Compound, Space group, System, Method, Remark, Result
ordered W0.4Mo0.6Se2, Cm, -, PET-OMAD-S+D3(BJ) (machine-learned potential), without LO-TO splitting, highest-frequency Γ mode without LO–TO splitting 348 cm-1
CoSc3Zn2, P4/mmm, "neutral Sc vacancy (V_Sc) (next to 4 Co, 6 Sc and 4 Zn), 24 atoms/cell", PBEsol+DMFT, -, largest paramagnetic-state d-shell local moment at long times 0.303 Bohr magnetons; largest unscreened (instantaneous) d-shell local moment 1.453 Bohr magnetons
AuGaZr4, P4/mcc, "neutral Zr vacancy (V_Zr), 24 atoms/cell", r2SCAN+D3(BJ)-ATM, -, electronic DOS in a window of about ±0.4 eV centered on the Fermi energy 1.034 states/eV per atom
Ba5Bi2P, P-1, "substitutional Se impurity at the P site (Se_P), on 1 of 4 sublattice sites", r2SCAN+rVV10+SOC, doubtful: it includes the strain energy of another functional's geometry, ΔE_sub -1.52 eV
AgMo5, P2/m, "(100) surface, film 8.0 angstroms in thickness", r2SCAN+SOC, -, WF 3.96 eV
CdLiPSe4, I-4, "substitutional Zn impurity at the Li site (Zn_Li), on 1 of 5 sublattice sites", PET-MAD-S 1.6 (machine-learned potential), -, ΔE_sub 1.28 eV
double hexagonal close-packed FeH, -, -, r²SCAN, -, electronic DOS in a window of about ±0.2 eV centered on the Fermi energy 0.468 states/eV per atom; spin polarization near the Fermi level -64.37 %; largest local magnetic moment (spin contribution) 2.621 Bohr magnetons
Ga2LaSi2, P-3m1, -, HSE, -, calculated electronic band gap 0.00 eV
LaNiBi, F-43m, "(110) surface, 9.4 Å film", HSEsol, -, E_vac − E_CBM 2.83 eV
GeLa8S3Se4, R-3m, "neutral La vacancy (V_La) (next to 3 S and 3 Se), 32 atoms/cell", r2SCAN+D3(BJ), -, electronic DOS in a window of about ±0.4 eV centered on the Fermi energy 0.455 states/eV per atom
CrMoPt6, P-6m2, -, r2SCAN+rVV10, -, electronic DOS in a window of about ±0.4 eV centered on the Fermi energy 1.019 states/eV per atom; spin polarization near the Fermi level 27.32 %; largest local magnetic moment (spin contribution) 3.323 Bohr magnetons; MoPt3–CrPt3 mixing energy (P63/mmc endmembers as reference) -19.99 meV atom⁻¹
ZrNbMo2Cr4C4, I4mm, -, HSE, -, isotropic aggregate VP 8.094 km/s; aggregate shear-wave velocity VS 4.646 km/s; Debye temperature from elastic constants 685.3 K
Au4CaPd2, I4/mmm, "(101) surface, film 12.7 angstroms in thickness", GGA-PBEsol, -, calculated electronic band gap 0.00 eV
ThAsS, P4/nmm, "(101) surface, 7.2 Å film", GGA-PBEsol, -, WF 4.21 eV
O4TaV, I-4m2, "neutral O vacancy (Vac_O) (next to 1 Ta and 2 V), 30 atoms/cell", r2SCAN+D3(BJ), -, electronic DOS in a window of about ±0.4 eV centered on the Fermi energy 0.209 states/eV per atom; spin polarization near the Fermi level 72.78 %; net spin magnetic moment per cell 11.52 Bohr magnetons; largest local magnetic moment (spin contribution) 1.863 Bohr magnetons
CoSn8, P-62m, "(10-10) surface, film 20.8 angstroms in thickness", r²SCAN, -, electronic DOS in a window of about ±0.2 eV centered on the Fermi energy 0.510 states/eV per atom
CaCrF5, C2/c, -, PBEsol+DMFT, -, largest paramagnetic-state d-shell local moment at long times 2.933 Bohr magnetons; largest unscreened (instantaneous) d-shell local moment 3.014 Bohr magnetons
Hf2O, P42/mnm, -, r2SCAN+D3(BJ)-ATM, -, electronic DOS in a window of about ±0.4 eV centered on the Fermi energy 0.422 states/eV per atom
TaWS3Se, Cm, "Sb substituting for Ta, 16.7% Sb", r2SCAN+D3(BJ), -, a 12.57 Å; length of lattice vector b 3.296 Å; unit cell dimension c 5.749 Å; average of the 6 shortest interatomic distances from the doping site 2.612 Å; change in average atomic volume 1.786 %
AlAsO4, Cmmm, "(100) surface, film 6.0 angstroms in thickness", vdW-DF-cx, -, ionization potential 8.11 eV
BiZr8, I4/mmm, "(001) surface, film 4.2 angstroms in thickness", SevenNet-l3i5 (machine-learned potential), -, surface formation energy 0.99 J m⁻²
AlAsGeSr2, P21/m, -, LAK, -, hole effective mass (harmonic mean over directions) 0.238 m0
GeHgTe4Tl2, I-42m, "(100) surface, film 4.2 angstroms in thickness", GGA-PBEsol, -, E_vac − E_CBM 4.57 eV
C4Hf2NbTa, I4/mmm, "neutral N at an interstitial site (N_i), 32 atoms/cell", mBEEF, -, electronic DOS in a window of about ±0.4 eV centered on the Fermi energy 0.266 states/eV per atom